{"formula": "Sn4Cu3Au", "sg": "C2/m", "case": "(010) slab, 8.5 Å film", "xc": "PET-OMat-S (machine-learned potential)", "E_surf [J m-2]": 0.74}
{"formula": "Ba4Cl3F5", "sg": "Pm", "xc": "PBEsol", "static dielectric constant": 11.1}
{"formula": "stannic sulfide", "case": "selenium-on-sulfur substitution (SeS) in a sheet, 1 in 24", "xc": "revPBE+D3(BJ)", "VBM depth below vacuum [eV]": 6.50}
{"formula": "TaMoS2Se2", "sg": "P-6m2", "case": "Fe substituting for Ta, 1 in 4", "xc": "PBEsol", "D(E) averaged from about 0.4 eV below to about 0.4 eV above EF [states/eV per atom]": 0.253}
{"formula": "Cd4Te3Se", "sg": "R3m", "case": "under -3% of biaxial strain in the (111) plane", "xc": "HSE06@PBE", "calculated maximum gap around the Fermi energy [eV]": 1.385, "calculated electronic gap between occupied and empty levels [eV]": 1.385}
{"formula": "hcp nickel", "sg": "P63/mmc", "case": "(0001) slab, 16.1 Å film", "xc": "LDA", "D(E) averaged from about 0.2 eV below to about 0.2 eV above EF [states/eV per atom]": 1.974, "spin polarization near the Fermi level [%]": -81.74, "largest on-site spin moment [μB]": 0.637}
{"formula": "VWSi4", "sg": "Cmmm", "case": "(010) surface, 7.8 Å film", "xc": "PET-OMAD-S (machine-learned potential)", "E_surf [J m-2]": 2.46}
{"formula": "ZnCd2S2Se", "sg": "I-4m2", "case": "(100) slab, 6.1 Å film", "xc": "r2SCAN", "VBM depth below vacuum [eV]": 5.83}
{"formula": "infinite-layer CuCaO2", "case": "neutral oxygen vacancy defect (VO), 32-atom cell", "xc": "PBE", "D(E) averaged from about 0.4 eV below to about 0.4 eV above EF [states/eV per atom]": 0.170}
{"formula": "AlGaInAs3", "sg": "P3m1", "case": "(11-20) slab, 10.4 Å film", "xc": "PBE", "E_surf [J m-2]": 0.52}
{"formula": "ordered Ta0.5Nb0.5C", "sg": "P4/mmm", "case": "(110) slab, 6.7 Å film", "xc": "r²SCAN+D3(BJ)", "E_surf [J m-2]": 2.05}
{"formula": "WGeSi", "sg": "Cmcm", "xc": "LDA", "D(E) averaged from about 0.2 eV below to about 0.2 eV above EF [states/eV per atom]": 0.156}